Computed values

[rev-vdW-DF2] cubic ScAl in Fd-3m (remark: doubtful): average DOS within approximately ±0.2 eV of the Fermi level = 1.270 states/eV per atom